Calculated properties

WS₃ in Pm-3m, cubic; RPBE (remark: doubtful: it includes the strain energy of another functional's geometry); total-energy difference E − E_P6/mmm 42.35 meV atom⁻¹